DFT results

[r2SCAN meta-GGA] Pt6TlSn (P4/mmm): real part of the relative permittivity at 633 nm = 1.8, dielectric loss factor ε″ at 633 nm wavelength = 43
[r2SCAN meta-GGA] Ge2Pt7Sc (I4/mmm): real part of the relative permittivity at 633 nm = 6.2, dielectric loss factor ε″ at 633 nm wavelength = 30
[r2SCAN meta-GGA] La2Sc4Si3O2 (I4/mmm): real part of the relative permittivity at 633 nm = 7.6, dielectric loss factor ε″ at 633 nm wavelength = 13
[r2SCAN meta-GGA] Ba2BiO4 (I4/mmm): real part of the relative permittivity at 633 nm = 3.1, dielectric loss factor ε″ at 633 nm wavelength = 0.10
[r2SCAN meta-GGA] Co3Ir (P-6m2): real part of the relative permittivity at 633 nm = -12, dielectric loss factor ε″ at 633 nm wavelength = 41
[r2SCAN meta-GGA] InOSc3 (Pm-3m): real part of the relative permittivity at 633 nm = 4.0, dielectric loss factor ε″ at 633 nm wavelength = 16
[r2SCAN meta-GGA] As2BaMnRu (I-4m2): real part of the relative permittivity at 633 nm = 2.7, dielectric loss factor ε″ at 633 nm wavelength = 12
[r2SCAN+rVV10] Cu2SeSnTe3Zn (Cm): real part of the relative permittivity at 633 nm = 9.0, dielectric loss factor ε″ at 633 nm wavelength = 4.1